PBEsol+DMFT predicts that Ga on the Al site (Ga$_{Al}$) in MnAl (manganese aluminum) (P4/mmm, #123) (25% Ga) has a largest lasting moment of a d shell in the paramagnet of 2.320 μB and a largest instantaneous moment of a d shell of 2.804 μB.
rev-vdW-DF2 predicts that Te3 V1 (P2$_1$/m, #11) has a calculated band gap of 0.00 eV.